gas-phase reaction WOCl4(PMe3) → WOCl4 + PMe3 by PBE0-D3(BJ) -> W-P distance to the leaving ligand in the reactant 2.594 Å, total Wiberg-Mayer bond order to the leaving ligand 0.54, relaxed force constant of the bond that breaks 139 N/m, Bader charge on the leaving ligand in the reactant 0.35 e, electronic dissociation energy to unrelaxed fragments 238 kJ/mol